Q: What does r2SCAN give for Si3Ge in the P-4m2 structure with 0.694% substitution of Si by N (2.5×10²⁰ cm⁻³) (ordered alloy, periodic array of neutral dopants, site beside 4 Si, at the undoped r2SCAN lattice, site symmetry m) (remark: not checked against measurements)?
A: The mean nearest-neighbor distance of N is 2.174 Å, the shortest nearest-neighbor distance of N is 1.840 Å, the longest nearest-neighbor distance of N is 3.157 Å, the displacement of N from the lattice site is 0.60 Å, the magnetic moment per dopant is 1 μB and the mean nearest-neighbor distance of the replaced atom in the undoped host is 2.362 Å.